Calculated properties

Task: estimate the r2SCAN+rVV10 result for Zn2Sn2SbP3 (space group C2).
Answer: volume 24.3 Å³ per atom

Q: What does DFT-PBEsol give for ZrNiSi2 (space group Cmcm)?
A: The volume is 14.3 Å³ per atom.